Calculated properties

YCu₂ScTe₄ (space group No. 10) was studied in r2SCAN meta-GGA, where its net moment equals 0.00 μB per atom.
Ba3LaAu4 (space group P4/mmm) was studied in r2SCAN meta-GGA, where its volume equals 30.4 Å³ per atom.
Within r²SCAN+rVV10, a (311̄)-oriented Ca₄Al₂Si₂O₁₁ surface (space group No. 5) is found to have a surface energy of 1.49 J/m².
BaSm₂PtO₅ (space group No. 127) was studied in r2SCAN meta-GGA, where its energy of formation equals -2.92 eV per atom.
Within HSE06 hybrid DFT, Zn₂BeO₃ (space group No. 36) is found to have a mean mass of the heavier carrier in HSE06 of 1.904 mₑ.
a (102)-oriented SrMg₄Pd surface (space group No. 51) was studied in r2SCAN meta-GGA, where its surface energy equals 0.72 J/m².
YNbSi (space group P4/nmm) was studied in DFT (PBEsol), where its computed band gap equals 0.00 eV.
Within HSE06+D3, Hg2CdTe3 (space group Cc) is found to have an energy of formation of -0.28 eV per atom.
vanadium pentoxide (space group No. 62) was studied in BSE on r²SCAN, where its linear dichroism of the O K edge equals 2.40 Mb and its depth of the O K edge's first peak under the conduction band by the Bethe-Salpeter equation equals 1.2 eV.
Within Boltzmann equation in the hybrid HSE06, with Te's mass set to 28.1, Sc2SiTe (space group R-3m) (temperature: 300, mass of: Te, mass: 28.1) (remark: without scattering by electrons; metallic, and in good metals electrons carry most of the heat; the lattice part leaves out scattering by electrons, so may be too high) is found to have a mean lattice thermal conductivity at 300 K by the Boltzmann equation in HSE06, with one element's mass changed of 18.03 W/(m K), a lattice thermal conductivity in its best direction at 300 K by the Boltzmann equation in HSE06, with one element's mass changed of 18.67 W/(m K), a lattice thermal conductivity in its worst direction at 300 K by the Boltzmann equation in HSE06, with one element's mass changed of 16.77 W/(m K), a ratio of the best direction's lattice thermal conductivity to the worst's at 300 K by the Boltzmann equation in HSE06, with one element's mass changed of 1.11, a mean lattice thermal conductivity with one isotope of each element at 300 K by the Boltzmann equation in HSE06, with one element's mass changed of 18.21 W/(m K) and a lattice thermal conductivity along a at 300 K by the Boltzmann equation in HSE06, with one element's mass changed of 18.67 W/(m K).
ZnBeO₂ (space group No. 122) was studied in HSE06 with spin-orbit coupling where it matters, at 300 K, where its density-of-states mass of the electrons in HSE06 equals 0.39 mₑ.
Zr₂ZnN (space group No. 63) was studied in r2SCAN meta-GGA, where its spin polarisation of the current, negative for the minority spin equals 0.00 %, its lowest plasma frequency of any direction equals 2.32 eV, its highest plasma frequency of any direction equals 4.15 eV, its resistivity times mean free path equals 18.5 10⁻¹⁶ Ω m², its resistivity times mean free path, along the best axis equals 10.4 10⁻¹⁶ Ω m² and its resistivity times mean free path, along the worst axis equals 36.9 10⁻¹⁶ Ω m².